Computed values

r²SCAN+rVV10 gives the reaction O-AlMe2* → O-Al(CH2)* + CH4 (hydrogen transfer between ligands; following O-H* + AlMe3 → O-AlMe2* + CH4; the grafted Al is bonded to one O and one OH of the surface) on α-cristobalite SiO$_{2}$(101) with 4.9 single Si-OH groups per nm² (A = 1.63 nm² per surface cell) an E$_{ZPE}$(TS) − E$_{ZPE}$(initial state) of -0.13 eV.
r²SCAN+rVV10 gives the reaction H* + H* → H2(g) (recombinative desorption) at facing atoms of two dimer rows (Si-H and Si-H) on (2×1) phase of H-covered Si(001) (A = 2.36 nm² per surface cell) an E$_{ZPE}$(TS) − E$_{ZPE}$(initial state) of -0.17 eV and a ZPE contribution to the reaction energy, taken to the separated products of -0.15 eV.
r²SCAN+rVV10 predicts that the reaction SnH3* → SnH* + H2(g) (elimination from an adsorbed fragment; the group's H leaves with one of its own H atoms) at two bonded surface atoms (Ge-SnH3 and Ge-H) on Si(110) with H termination away from the reaction site (A = 1.25 nm² per surface cell) (remark: the surface rearranged as it relaxed) has an E$_{ZPE}$(TS) − E$_{ZPE}$(initial state) of -0.08 eV and a ZPE contribution to the reaction energy, taken to the separated products of -0.11 eV.
r²SCAN+rVV10 predicts that the reaction SiH4(g) + Cl* → SiH3* + HCl(g) (exchange with a surface group; the two bonds swap partners) at a surface Ge atom on Cl-covered Ge(111) (1.25 nm² cell) has a ZPE shift of the forward reaction barrier, from the adsorbed state of -0.03 eV, a zero-point energy correction to the transition-state energy relative to the separated reactants of -0.01 eV, a zero-point vibrational energy (ZPVE) correction to the adsorption energy of the reactant before it reacts of 0.02 eV and a ZPE correction to the reaction energy, separated reactants → separated products of -0.01 eV.